We ran r²SCAN on ZrWN2 [P-6] and found that its average volume per atom is 11.8 A^3/atom. When Hf$_{3}$Au$_{4}$ [R$\bar{3}$, No. 148] is calculated with SevenNet-0 (machine-learned potential) (remark: without LO-TO splitting), the highest optical phonon frequency at Γ is 138 cm^-1.